{"formula": "tetragonal SrCuF4", "sg": "I4/mcm, #140", "case": "V_Cu (q = 0), 24-atom cell", "xc": "PBEsol+SOC", "net spin magnetization integrated over the cell [Bohr magnetons]": 2.997, "largest on-site spin moment [Bohr magnetons]": 1.067, "maximum magnitude of the site-projected orbital moment [Bohr magnetons]": 0.107}
{"formula": "tetragonal SmCoSb2", "sg": "P4/nmm, #129", "xc": "DFT (PBEsol)", "volume [Å³ per atom]": 22}
{"formula": "monoclinic Pb3Zn2S2Te3(010)", "sg": "Cm, #8", "case": "6.1 Å film", "xc": "HISS+SOC", "VBM depth below vacuum [eV]": 5.4}
{"formula": "trigonal Ti2TaB6", "sg": "P-31m, #162", "case": "H_i (q = 0), 27-atom cell", "xc": "DFT (PBEsol)", "DOS within ~0.4 eV of EF [states/eV per atom]": 0.225}
{"formula": "trigonal RhCu3Al6", "sg": "P3m1, #156", "case": "In_Al (site 1 of 6), 1 in 18", "xc": "DFT (PBEsol)", "DOS within ~0.4 eV of EF [states/eV per atom]": 0.198}
{"formula": "Rh3BSn", "sg": "I4/mcm", "xc": "hybrid DFT (HSE06)", "DOS within ~0.4 eV of EF [states/eV per atom]": 0.301}
{"formula": "NbPtGe", "sg": "P21/m", "case": "neutral Nb vacancy (next to 5 Ge and 5 Pt), 36-atom cell, from the pure elements", "xc": "optB88-vdW", "remark": "doubtful: it includes the strain energy of another functional's geometry", "defect formation enthalpy ΔHf [eV]": 0.2}
{"formula": "tetragonal LaY14Zr", "sg": "P4/mmm, #123", "xc": "DFT (r2SCAN)", "DOS within ~0.4 eV of EF [states/eV per atom]": 1.556}